Calculated properties

| formula | symmetry | case | functional | remark | result |
|---|---|---|---|---|---|
| CrIrTe | Cmcm | shear strain of +2.4% between the [010] and [001] directions | rVV10 | - | density of states N(E) averaged over approximately EF ± 0.2 eV 0.432 states/eV per atom; E_strained − E_unstrained 1.069 meV atom⁻¹; τ_shear 0.684 GPa |
| Zn2Cu | P4/nmm | under biaxial strain of -3.6% in the (001) plane | PBEsol | - | average volume per atom 12.8 Å³ per atom |
| Gd3CsNa2S6 | C2/m | - | r2SCAN | - | theoretical band gap 2.37 eV |
| Au2B | Pnnm | using the Pt2B cell parameters | r2SCAN | - | density of states N(E) averaged over approximately EF ± 0.2 eV 0.437 states/eV per atom |
| HfNb2VC4 | I4/mmm | - | PBEsol | - | wavenumber of the lowest-lying optical phonon at the Brillouin zone centre (negative if imaginary) 152.7 1/cm |
| SrCa2AuN | P4/mmm | - | PBEsol | - | heat of formation -0.71 eV per atom |
| Pt5InP | P4/mmm | - | SCAN | - | average volume per atom 15.3 Å³ per atom |
| LiZrRhPb | F-43m | - | BLYP | without LO-TO splitting | top zone-centre optical mode 321 1/cm |
| HfCo2In | Fm-3m | - | WC | - | density of states N(E) averaged over approximately EF ± 0.2 eV 0.389 states/eV per atom; Fermi velocity averaged over the Fermi surface 4.172 10⁵ m/s; spin polarization P close to the Fermi level 70.22 %; maximum site-projected spin moment 0.658 Bohr magnetons |
| Li4HF3 | Pm-3m | - | r²SCAN+D4 | without LO-TO splitting | top zone-centre optical mode 986 1/cm |
| TiVGe | Pmmn | - | PBEsol | - | density of states N(E) averaged over approximately EF ± 0.2 eV 0.547 states/eV per atom; GH 62.02 GPa; Young's modulus (Voigt–Reuss–Hill average) 165.3 GPa; Drude ħω_p (rms average over x, y and z) 3.741 eV; orientationally averaged ρλ figure of merit 14.42 10⁻¹⁶ Ω m²; Poisson's ratio (Voigt–Reuss–Hill average) 0.332 |
| ZrIr2Pd | P4/mmm | - | BEEF-vdW | - | heat of formation -0.67 eV per atom |
| K4Se3S | P3m1 | - | rev-vdW-DF2 | - | average volume per atom 32.7 Å³ per atom |
| Sc3RhIn3Si2 | P-62m | - | r2SCAN | - | average volume per atom 19.3 Å³ per atom |
| Rb2HfClBr5 | I4mm | - | PET-OMAD-S (machine-learned potential) | without LO-TO splitting | top zone-centre optical mode 289 1/cm |
| ZrTi2Se6 | R-3 | under biaxial strain of +3% in the (0001) plane | rVV10 | without LO-TO splitting | top zone-centre optical mode 244 1/cm |
| In2Ga3P4Sb | R3m | (0001) biaxial strain, ε∥ = +1.6%, ε⊥ = 0 | SOGGA | - | wavenumber of the lowest-lying optical phonon at the Brillouin zone centre (negative if imaginary) 36.85 1/cm |
| SrAuCuGe2 | I-4m2 | - | PET-OMat-S (machine-learned potential) | - | heat of formation -0.43 eV per atom |
| LaHfIr2 | P4/mmm | - | r2SCAN | - | mass density 14.66 g cm⁻³; mean NN distance 2.876 Å; a-axis lattice constant 3.250 Å; lattice parameter c 7.524 Å; avg. NN distance at the Ir site (13 neighbors) 3.073 Å |
| Mg2ZnCd3Se4Te2 | P1 | - | PBEsol | - | average volume per atom 28.4 Å³ per atom |
| NbMo2Si6 | C222 | - | HSE06 | - | theoretical band gap 0.00 eV |
| NbTiPd2Cu2Al2 | P-4m2 | - | PBEsol | - | heat of formation -0.45 eV per atom |
| Mn2Ru4Al3In3 | I4/mmm | using the Mn2Fe4Al3In3 cell parameters | HISS | - | magnetic moment per atom 1.06 μ_B/atom |
| Hf2CuNi3Al2 | P-4m2 | - | PBEsol | - | elastic stiffness constant C33 223.8 GPa; elastic stiffness constant C44 40.79 GPa; Poisson's ratio (Voigt–Reuss–Hill average) 0.381; polycrystalline longitudinal sound velocity 4.804 km/s; transverse acoustic velocity vT in polycrystalline form 2.110 km/s; ΘD (elastic) 295.4 K |